Simulation summary

crystal, system, functional, "bond length H-As (at the defect, 64-site cell, one k-point) [Å]"
AlAs, "V_Al–H_i pair, q = -2, C3v", RPBE at r²SCAN's lattice, 1.527